First-principles data

Calculations on Sc₂InGaO₆ in #146 (uniaxially strained by +0.75% along [112̄0]) with DFT-PBEsol yield a mean atomic volume of 11.5 Å^3/atom.

Calculations on Sn2GeSi in R-3m (-1.2% biaxial strain in the (11-20) plane) with DFT-PBEsol (remark: doubtful) yield a ΔE vs. the undeformed cell of 2.473 meV atom⁻¹.

Calculations on CeNiAlSn₃ in #63 with DFT-PBEsol yield a formation energy per atom of -0.43 eV per atom.

Calculations on Ba2SrPbTe4 in P2/m with hybrid DFT (HSE06) yield a formation energy per atom of -1.61 eV per atom.

With hybrid DFT (HSE06), we obtain for UCoGa₅ in #123 (remark: without LO-TO splitting) a highest optical phonon frequency at Γ of 265 cm^-1.

Calculations on Nb₅Ru in #123 with WC (remark: doubtful: it includes the strain energy of another functional's geometry) yield a formation energy per atom of -0.13 eV per atom.

With DFT-PBEsol, we obtain for Ba₂Mg₄GaSn₃ in #115 (uniaxially strained by +1.5% along [001]) a mean atomic volume of 27.7 Å^3/atom.

With rev-vdW-DF2, we obtain for Zr₃S₄Te₂ in #156 (under an applied pressure of 1.5 GPa) a mean density of states in a window of roughly ±0.2 eV centred on EF of 0.276 states/eV per atom.

Calculations on K₂NaHfOF₅ in #107 with DD-PBE0 yield a calculated lowest direct bandgap of 9.132 eV.

Calculations on ScPdSb₂ in #129 with hybrid DFT (HSE06) yield a mean atomic volume of 21.4 Å^3/atom.

With r²SCAN+rVV10, we obtain for GaAlSe2 in P-6m2 an electron effective mass m* of 0.57 m_0.

Calculations on Sr₂Rh₂Ni in #71 with WC yield a mean density of states in a window of roughly ±0.2 eV centred on EF of 0.969 states/eV per atom.

Calculations on Ru₃CuAl₂ in #156 with hybrid DFT (HSE06) yield a calculated band-gap energy of 0.00 eV.

Calculations on Ag₇Cu in #166 (biaxially strained by -1% in the (0001) plane) with DFT-PBEsol yield a mean atomic volume of 15.9 Å^3/atom.

Calculations on Ga₄Sb₃PS₄ in #8 with hybrid DFT (HSE06) yield a calculated band-gap energy of 0.87 eV.

Calculations on VWB₄ in #47 (uniaxially strained by +2% along [100]) with MS-PBEl yield a mean density of states in a window of roughly ±0.2 eV centred on EF of 0.402 states/eV per atom.

With rSCAN, we obtain for Ga₄Al₄As₆BiSb in #6 a calculated band-gap energy of 0.00 eV.

With hybrid DFT (HSE06), we obtain for TiPtGe in #129 (biaxially strained by +1.5% in the (001) plane) a calculated band-gap energy of 0.00 eV.

With r²SCAN+rVV10, we obtain for HfS₂ in #194 a mean atomic volume of 22.2 Å^3/atom.

Calculations on BaAl2ZrO6 in R32 with hybrid DFT (HSE06) yield a calculated band-gap energy of 4.60 eV.

Calculations on Co₂Pt₂Ni₃ in #160 with DFT-PBEsol yield a density ρ of 13.45 g/cm^3, an avg. NN distance rNN of 2.507 Å, an a of 2.605 Å, a unit-cell edge length c of 43.11 Å and a mean distance d_avg of the 12 nearest atoms from the Ni site of 2.570 Å.

With hybrid DFT (HSE06), we obtain for La4TiAsTe2 in P2/m (remark: doubtful: it includes the strain energy of another functional's geometry) a formation energy per atom of -1.12 eV per atom.

With r²SCAN+rVV10, we obtain for Nb₂SSeTe₂ in #156 a density ρ of 6.287 g/cm^3, an avg. NN distance rNN of 2.626 Å, an a of 3.547 Å, a unit-cell edge length c of 26.76 Å and a mean distance d_avg of the 6 nearest atoms from the Nb site of 2.672 Å.

With DFT (r2SCAN), we obtain for SrCo2GeP in Cm a mean density of states in a window of roughly ±0.4 eV centred on EF of 0.522 states/eV per atom, a spin polarisation in the vicinity of the Fermi level of 26.98 % and a maximum atom-resolved spin moment of 0.600 μ_B.